Simulation summary

A Zn atom (bonded to 4 O at 1.93 to 2.05 Å) in amorphous mixed oxide of indium, gallium and zinc in the atomic proportions 1:2:1 (non-defective cell, melt-quench realization 3) was studied in r2SCAN meta-GGA (remark: such values missed their lab check; a learned potential made the glass), where its nuclear quadrupole coupling constant C_Q of ⁶⁷Zn equals 14.9 MHz and its electric field gradient asymmetry parameter equals 0.89.

the SiH₃-GeH₃ + H₂O₂ reaction in water (Si–Ge bond oxidation, cluster model of SiGe) (3 additional explicit water molecules, 1 M etchant, stepwise oxidation) was studied in ωB97M-V/C-PCM//B3LYP-D4 (remark: this method missed its lab check), where its Gibbs free energy of the reactant complex relative to the separated reactants at 25 °C equals 37.9 kJ mol⁻¹, its Gibbs free energy of the intermediate (adduct) relative to the separated reactants at 25 °C equals 111.0 kJ mol⁻¹, its Gibbs energy at 25 °C of the 2nd TS (forming bond Ge–O, breaking bonds Si–Ge and O–O, one hydrogen transfer) minus that of the separated reactants equals 141.2 kJ mol⁻¹ and its relative free energy of the product complex (PC) at 25 °C, with the sum of the isolated reactants set to zero equals -394.9 kJ mol⁻¹.

AgLi₂Sn in F4̄3m (r²SCAN geometry) was studied in LAK + Boltzmann transport with a constant mean free path (remark: not checked against measurements), where its three-axis average of the transverse orbital MR at a field-mean free path product of 100 T nm equals 0.62 %, its three-axis average of the transverse orbital MR at a field-mean free path product of 1000 T nm equals 22 %, its ordinary (orbital) longitudinal magnetoresistance averaged over three axes at a field–mean-free-path product of 100 T nm equals 0.53 % and its ordinary (orbital) longitudinal magnetoresistance averaged over three axes at a field–mean-free-path product of 1000 T nm equals 17 %.

the bcc W(110) / 7 atomic planes of N-terminated rock-salt TiN(111) / bcc Mo(110) junction (listed from the bottom up, matched at 10:9:10 surface cells, strained by up to 1.1%, close-packed rows parallel) was studied in DFT (PBEsol) (remark: the same calculation in r2SCAN missed its lab check; an idealized interface), where its work of adhesion W_ad between the bottom W layer and the TiN equals 5.53 J/m2 and its adhesion energy between the TiN and the upper Mo equals 5.55 J/m2.

Within PBEsol (partly with r²SCAN force constants) + T-matrix, an interstitial Fe atom (Feᵢ) in zinc-blende Ge₀.₅Si₀.₅ (ordered supercell, q = 0, 2 unpaired spins) (remark: not checked against measurements; leaves out scattering by the defect's spin or reorientation; from a small supercell, whose images affect the defect strongly; the real, disordered material conducts heat much less well) is found to have a phonon-scattering resonance frequency f_res of 4.4 THz.

SnF₂Br → SnFBr + F (gas phase) was studied in B2GP-PLYP-D3(BJ)//ωB97X-D3(BJ) (remark: not checked against measurements), where its BDE(0 K) equals 2.73 eV.

Within rev-vdW-DF2, an acac adlayer on Al/Ir-terminated IrAl(110) (1.79 nm² cell, acac: acetylacetonate) (remark: not checked against measurements) is found to have an average formation energy ΔE_form per adsorbed species at 0.6 adsorbates/nm², with gaseous CH₄, H₂O and H₂ as references of 3.84 eV, an average formation energy ΔE_form per adsorbed species at 1.1 adsorbates/nm², with gaseous CH₄, H₂O and H₂ as references of 3.79 eV, an average formation energy ΔE_form per adsorbed species at 1.7 adsorbates/nm², with gaseous CH₄, H₂O and H₂ as references of 3.89 eV, an average formation energy ΔE_form per adsorbed species at 2.2 adsorbates/nm², with gaseous CH₄, H₂O and H₂ as references of 3.94 eV, an average formation energy ΔE_form per adsorbed species at 2.8 adsorbates/nm², with gaseous CH₄, H₂O and H₂ as references of 4.03 eV and an average formation energy ΔE_form per adsorbed species at 3.4 adsorbates/nm², with gaseous CH₄, H₂O and H₂ as references of 4.38 eV.

a single Ag adatom on monolayer h-BN (unreacted with the surface) was studied in DFT (PBEsol) (remark: the same calculation in r2SCAN+rVV10 missed its lab check), where its adatom binding energy E_b, free-atom reference (positive = bound) equals 0.13 eV.

Within rev-vdW-DF2, *MoBr₄ + *SiCl₃ → *MoBr₃ + *SiBrCl₃ on Si-terminated Mo₃Si(110) is found to have a length of the breaking Mo-Br bond in the transition state of 3.12 Å, a Br–Si distance in the transition state, forming bond of 4.39 Å, a magnitude of the imaginary frequency at the transition state in the rigid-slab approximation of 36 cm⁻¹, a net atomic Bader charges summed over the adsorbate in the transition state of -1.48 e and a ZPE correction to the forward barrier of 0.00 eV.

gaseous Mo(PMe3) (name: (trimethylphosphine)molybdenum) was studied in binary-encounter-Bethe (BEB) theory on Hartree-Fock orbitals with an ωB97M-V threshold (remark: not checked against measurements; Hartree-Fock's electronic state may differ from DFT's; a ground state's spin is unsure), where its ⟨σ_ion v⟩ for Maxwellian electrons at kT_e = 2 eV equals 4.6e-15 m³/s, its ⟨σ_ion v⟩ for Maxwellian electrons at kT_e = 3 eV equals 1.6e-14 m³/s, its ⟨σ_ion v⟩ for Maxwellian electrons at kT_e = 5 eV equals 5.3e-14 m³/s and its ⟨σ_ion v⟩ for Maxwellian electrons at kT_e = 10 eV equals 1.8e-13 m³/s.

Within PBEsol ΔSCF on r²SCAN geometries, the W-N pair (W_In–N_O) in bixbyite In₂O₃ in Ia3̄ (charge +2, on the In site with 6 O at 2.13 to 2.23 Å, atom: W with 1 N at 1.80 Å and 5 O at 1.91 to 2.30 Å, part of the defect) (remark: such values missed their lab check, which had only other elements) is found to have a W 4f BE shift referenced to the tungsten-on-indium defect with charge +3 of -1.09 eV.

the reaction Rh(Me-amd)(CO)2(g) + 9/4 O2(g) → Rh(s) + 2 CO2(g) + 2 HCN(g) + 2 CO(g) + 3 H2(g) + 1/2 H2O(g) (Me-amd: N,N'-dimethylacetamidinate) was studied in r²SCAN+rVV10//rev-vdW-DF2 (remark: this method missed its lab check, putting depositions too far uphill), where its electronic reaction energy ΔE_r equals -3.60 eV, its ΔG_rxn (200 °C, each gas at 1 bar) equals -8.34 eV, its ΔG_rxn (300 °C, each gas at 1 bar) equals -9.16 eV and its ΔG_rxn (400 °C, each gas at 1 bar) equals -9.98 eV.

The reaction RuO4 → RuO4* (with its Ru=O added across a bond of the surface's Si, which opens) on F-terminated amorphous SiO₂ (4.1 F nm⁻²) (A = 1.45 nm², P = 10 Pa) was studied in transition-state theory on ωB97M-V//r²SCAN+rVV10 (remark: r2SCAN+rVV10 missed its lab check on sticking probabilities; a higher saddle may lie on the way; an unconfirmed saddle; its electronic state is in doubt; one patch of a glass that a learned potential made; the slab has a lower form; with estimated vibrations), where its activation energy of the reaction from the adsorbed state, from the local Arrhenius slope at 250 °C equals 1.18 eV, its log k (base 10, k in s⁻¹) for the surface reaction from the adsorbed state at 250 °C equals -0.2 and its log10 of the forward turnover frequency in s⁻¹ at 250 °C, neglecting the reverse reaction equals -7.3.

the reaction CH₃C(CH₂)CH₂* + O* → CH₃C(CH)CH₂* + OH* on the Mo(110) surface was studied in RPBE//rev-vdW-DF2, where its activation barrier from reactants adsorbed at infinite separation equals 1.41 eV.

Within B3LYP-D4/C-PCM, aqueous-phase silicon–nitrogen bond hydrolysis assisted by H₂SO₄ in silicon nitride modeled as the Si(NH₂)₂F-NHSiH₃ cluster (microsolvated by 3 additional H2O, c(preassociated etchant) = 1 mol/L, associative path) (remark: this method missed its lab check; probably overstates the barrier, as another protonated group would leave first; ωB97M-V's Si-N barriers are far below those from measured etch rates) is found to have a ΔG(lower → upper point) at T = 25 °C using the barrier-determining pair from ωB97M-V of 62.1 kJ mol⁻¹.

Within DD-PBE0, interstitial O in amorphous In-Ga oxide (In:Ga = 1:1) (at a site where it rests at charge 0 as a peroxide ion, with O bonded to Ga at 1.92 Å, In at 2.27 Å, and O bonded to Ga at 1.91 Å, Ga at 2.05 Å) (remark: a learned potential made the glass; not checked against measurements, and a related check on crystals missed; one site in one model) is found to have an E_CBM - E(0/2-) of 1.05 eV and an E(0/2-) - E_VBM of 2.53 eV.